DFT results

Q: What does r2SCAN50 give for Rb2SnSeTe (space group P21/m) (remark: doubtful)?
A: The E_onset (α = 10 μm⁻¹) is 3.443 eV and the spectral reflectance at 589 nm is 14.98 %.